alpha-quartz GeO2 (space group P3121), interstitial Ni; HSE06; nearest-neighbour distance d<sub>NN</sub> of Ni (neighbour: O), charge +2: 2.00 Å; nearest-neighbour distance d<sub>NN</sub> of Ni (neighbour: O), charge +1: 2.05 Å; nearest-neighbour distance d<sub>NN</sub> of Ni (neighbour: O), charge 0: 1.79 Å
rhombohedral yttrium oxide fluoride, Ni interstitial (Ni<sub>i</sub>); DD-RSH-CAM; nearest-neighbour distance d<sub>NN</sub> of Ni (neighbour: O), charge +4: 2.01 Å; nearest-neighbour distance d<sub>NN</sub> of Ni (neighbour: O), charge +2: 2.15 Å; nearest-neighbour distance d<sub>NN</sub> of Ni (neighbour: O), charge +1: 2.04 Å; nearest-neighbour distance d<sub>NN</sub> of Ni (neighbour: O), charge -1: 2.05 Å; nearest-neighbour distance d<sub>NN</sub> of Ni (neighbour: O), charge -2: 2.07 Å